GaNb₆Pd (Pm3̄, no. 200), neutral Cᵢ, 32-atom cell, from the pure elements; r2SCAN; formation energy: 0.8 eV